Calculated properties

crystal; symmetry; case; method; computed band gap [eV]
K2TaBiO6; P4/mmm; on the lattice of K2TaNbO6; r2SCAN; 0.00